Calculated properties

trigonal Ni2Al3 (P-3m1, #164), Ag in solid solution, element-rich limits at μi = μi(pure element) or where a vacancy formation energy reaches zero, other compounds neglected by PBEsol on r²SCAN geometries (remark: the same calculation in r2SCAN missed its lab check; this route is in doubt) → activation energy for Ni-vacancy-mediated diffusion at equilibrium under Ni-rich conditions, referenced to the most stable site 5.72 eV, equilibrium activation energy for diffusion by the Al vacancy mechanism, relative to its most stable site (Ni-rich limit) 2.75 eV, equilibrium activation energy for diffusion by the Ni vacancy mechanism, relative to its most stable site (Al-rich limit) 3.12 eV, activation energy for Al-vacancy-mediated diffusion at equilibrium under Al-rich conditions, referenced to the most stable site 5.32 eV
V_O near the HfSiO4/Si(001) interface, HfSiO4/Si(001) interface 1 (upper Si face), 7.1 Å into the a-HfSiO4, site coordinated by 2 Hf and 1 Si by HSE06 hybrid DFT (remark: one site in one model) → total spin moment in charge state 0 0.00 μB, minimum Si-Hf distance across the vacancy (q = 0) 2.90 Å
gas-phase reaction SiH2(CH3)2 + H2 → SiH3CH3 + CH4 by r²SCAN-D4//ωB97X-D3(BJ) (remark: the same calculation in ωB97M-V missed its lab check on activation energies) → enthalpy barrier at 298 K with respect to the free reactants on the singlet potential energy surface 281.2 kJ mol⁻¹
amorphous MgSiO3, reaction Mg-O + H2 → Mg-H + H-O of one molecule with one Mg-O bond, at one 2.01 Å bond picked for a low transition state, with the attacked Mg bonded to 4 O, and the leaving O to 1 Si and 3 Mg at angles of 88°, 91° and 122° to the bond by PBE0-D3(BJ) on r²SCAN+rVV10 geometries (remark: barely checked against measurements; a learned potential made the glass; other bonds change too; probably about 0.2 eV too low, to judge by coupled cluster on molecules; the search is unsure in glasses with a metal; a higher saddle may lie on the way) → transition-state energy above the molecule's lowest state beside the bond 0.75 eV
AlN (aluminium nitride), Hg_Al, charge +1, spin 1, about Cs symmetry, nucleus: N with 3 Al at 1.89 to 1.92 Å and 1 Hg at 2.26 Å, with the most spin, mean of 2 alike by PBEsol on HSE06 geometries → isotropic ¹⁴N hfcc 5.13 MHz, nitrogen-14 anisotropic hyperfine parameter (A∥ − a)/2 9.42 MHz, CQ(¹⁴N) 4.35 MHz, Voronoi spin population of the atom 0.413 electrons
Si-N bond-breaking reaction in wet etching of silicon nitride by aqueous F⁻ (cluster model SiF3-N(SiH3)2), 2 additional explicit H₂O, etchant at 1 mol L⁻¹, associative reaction path by r²SCAN-D4/SMD//B3LYP-D4 (remark: this method missed its lab check; ωB97M-V's Si-N barriers are far below those from measured etch rates) → ΔG‡ at 25 °C (maximum rise in G from the reactants or any prior minimum) 39.7 kJ mol⁻¹, decadic logarithm of the Eyring–Polanyi rate per bond in s⁻¹ at 25 °C with etchant at 1 mol dm⁻³ 5.8
cubic RuTi (Pm-3m, #221), brittle cleavage parallel to the (100) crystallographic plane, cleaved between atomic layers 1.53 Å apart, one surface Ti-terminated and the other Ru-terminated by RPBE on rescaled r²SCAN geometries (remark: not checked against measurements) → relaxed work of separation W_sep in the 1×1 surface cell (both surfaces combined) 5.42 J m⁻², sum of the unrelaxed surface energies of the two cleavage faces (γ1 + γ2) 6.01 J m⁻², maximum traction under rigid separation (estimated at the r2SCAN peak-traction opening) 37.1 GPa
(110) face of silicon with one hydrogen atom chemisorbed on every outermost atom, reaction Si-H* + AlMe3 → Si-AlMe2* + CH4 (ligand exchange on a hydrogen-ended surface), A_cell = 1.25 nm² by RPBE//r²SCAN+rVV10 (remark: not checked against measurements) → ΔE‡ relative to the adsorbed reactants 1.19 eV, E(TS) − E(separated reactants) 1.40 eV, transition-state energy relative to the adsorbed products 1.56 eV, overall barrier height including desorption, max(Ej − Ei) over all states i and later states j 1.40 eV
a-Si3N4 with 4.3 NH2/nm² and 4.3 NH/nm², N atom (in a molecule with no bond to the surface; bonded to 2 C and Si; one of 2 alike) of intact adsorbed SiMe2(NMe2)2, adsorption density 0.86 nm⁻² by HSE06 ΔSCF on r²SCAN+rVV10 geometries (remark: not checked against measurements; one small patch, and a learned potential made the glass; the surface is metastable, as it has a lower form) → ΔEb(N 1s) vs. N bound to 2 C and one Si in gaseous (CH3)2Si[N(CH3)2]2 -0.60 eV
4H-SiC (P63mc), Cl on C's site, 4H polytype, hexagonal (h) C site, charge -1 by HSE06 (partly with r²SCAN force constants) + T-matrix (remark: not checked against measurements; the defect's scattering is probably a little low; a charged defect's resonance can depend on the cell's size; from a small supercell, whose images affect the defect strongly) → first (lowest) phonon-scattering resonance frequency, from phase shifts, whether sharp or broad 6.7 THz
α-aluminum(III) oxide (R-3c, #167), Ga_Al-Ge_Al associate, charge -1, atom: Ga with 6 O at 1.95 to 2.00 Å, part of the defect by HSE06 ΔSCF on r²SCAN geometries (remark: such values missed their lab check, which had only other elements) → Ga 2p BE shift referenced to the gallium-on-aluminum defect with charge 0 -0.71 eV
wurtzite Al0.67Sc0.33N(0001) film sandwiched between Ti-terminated TiN(111) electrodes under short-circuit conditions, 8 cation planes thick, ordered alloy with zigzag chains of the rarer cation, rock-salt TiN strained to fit the film, abrupt single-domain model, with Ru in place of the metal of the electrode's first plane at its top interface, at the bottom electrode by LDA on r²SCAN+rVV10 geometries (remark: the same calculation in r2SCAN+rVV10 missed its lab check; the electrode is strained by up to 5.6%; an electrode reconstructed; includes any change in the interface's bonding) → change in electron Schottky barrier height on polarization reversal (P away from minus toward the electrode) -0.85 eV
gaseous SeO(OH)2, name: dihydroxooxoselenium by G0W0@ωB97X-D3(BJ)//ωB97X-D3(BJ) (remark: not checked against measurements) → binding energy of the occupied level numbered 10 from the HOMO, degenerate sets counted once 22.6 eV, binding energy of the occupied level numbered 11 from the HOMO, degenerate sets counted once 30.3 eV, binding energy of the occupied level numbered 12 from the HOMO, degenerate sets counted once 32.1 eV, binding energy of the occupied level numbered 13 from the HOMO, degenerate sets counted once 33.6 eV
CH2OH* on F-precovered Ru(0001), 11.8 F nm⁻², slab cell with a surface area of 1.02 nm² by rev-vdW-DF2 (remark: this method missed its lab check on clean surfaces; the layer rearranges into a higher form than its reference, and a lower one may exist) → E_f [CH4(g)/H2O(g)/H2(g) reference] 1.10 eV, coverage-induced change in adsorption energy from the clean surface (positive if weaker) 0.32 eV
amorphous In-Ga-Zn-O (In:Ga:Zn = 2:3:1), Zn atom (bonded to 4 O; 3.13 Å from the defect) at an O vacancy holding two H (charge 0; as two H on metals; the missing O was bonded to 1 In and 2 Ga; nearest metals Ga at 2.0 Å, In at 2.1 Å, Ga at 2.5 Å, In at 3.0 Å and Ga at 3.4 Å) by HSE06 on r²SCAN geometries (remark: such values missed their lab check; a learned potential made the glass) → ⁶⁷Zn NQCC (C_Q) 27.0 MHz
amorphous In-Ga-Zn-O (In:Ga:Zn = 2:1:3), O atom (neighbours Zn at 1.91 Å (which has 4 O), Zn at 1.92 Å (4 O), Zn at 1.98 Å (4 O), Zn at 2.07 Å (4 O)), undefected host, quenched structure no. 4, broadening width 1 eV, energies corrected to reproduce the experimental peak in ZnO by r²SCAN with half a core hole (remark: such values missed their lab check; a learned potential made the glass) → O K-edge XANES onset energy at σ = 0.25 Mb 532.03 eV, intensity-weighted mean energy of the O K-edge absorption (528–548 eV) 539.01 eV, position of the 1st of 2 absorption peaks at the O K edge 535.3 eV, hν at the 2nd of 2 O K-edge absorption maxima 540.8 eV